Crystal  System  Theory  Remark  Impurity segregation energy with respect to the substitutional position in bulk Cu (negative = attractive) [eV]
Si at the Σ3 (111)[1-10] symmetric tilt grain boundary in fcc Cu  substituting for Cu 2.1 Å from the boundary plane, one solute atom per 0.66 nm²  r²SCAN  this method missed its lab check  0.01